Simulation summary

ωB97M-V/SMD//B3LYP-D4 run on acid hydrolysis of the Si–Cl bond in Si(SiH3)3–Cl (a cluster model of halogen-etched silicon) by H3O⁺ in aqueous solution, 1 M etchant, 3 more waters treated explicitly, associative channel (remark: this method missed its lab check; probably too high, as the hydronium must stay beside the bond) finished: electronic complexation energy (reactant complex minus separated reactants) = -22.7 kJ/mol, electronic energy of transition state 1 (silicon–oxygen bond formation) referenced to the infinitely separated reactants = -11.9 kJ/mol, electronic energy of the adduct intermediate relative to the separated reactants = -13.4 kJ/mol, electronic energy ΔEel of the second TS (H transfer with rupture of the Si–Cl bond) referenced to the infinitely separated reactants = 10.3 kJ/mol, ΔE_elec of the product complex vs. separated reactants = -3.9 kJ/mol
ωB97M-V/SMD//B3LYP-D4 run on aqueous Ge-Si scission with HF as the etching species (Ge(OH)3-SiH3 cluster for SiGe), 1 M etchant, 3 more waters treated explicitly, associative channel (remark: this method missed its lab check) finished: electronic complexation energy (reactant complex minus separated reactants) = -35.4 kJ/mol, ΔEel(separated reactants → TS1, Ge–F formation + 2 H transfers) = -13.3 kJ/mol, electronic energy of adduct IM1 with respect to the separated reactants = -24.4 kJ/mol, electronic energy of TS2 (Ge-Si bond cleavage) relative to the separated reactants = 117.9 kJ/mol, electronic energy of the second intermediate (bond cleaved, new group on the central atom) relative to the separated reactants = 119.4 kJ/mol, third transition-state electronic energy for 2 hydrogen transfers, referenced to infinitely separated reactants = 127.2 kJ/mol